1. TaNb2W3 (P2/m): r²SCAN volume 16.8 Å3/atom